Calculated properties

With HISS, we obtain for Cs4TlF5 (I4) a computed E<sub>g</sub>^dir of 6.438 eV.
Calculations on chalcostibite copper antimony disulphide (+2.4% biaxial strain in the (100) plane, other dimensions held) with N12-SX yield a computed E<sub>g</sub>^dir of 1.375 eV. When unstrained CuSbS2 (Pnma) is measured, the smallest direct gap is 1.6 eV (300 K, optical absorption).